Calculated properties

VO2 (#141) by RPA@r2SCAN → relative energy (fluorite-type polymorph taken as zero) -217.2 meV per atom